Calculated properties

amorphous InGaZnO4 (cooled at 270 K/ps), O atom (bonded to 3 Ga at 1.89 to 1.94 Å), defect-free, quenched sample 1 | LAK on r2SCAN geometries (remark: such values missed their lab check; a learned potential made the glass) | nuclear quadrupole coupling constant C_Q of ¹⁷O: 4.47 MHz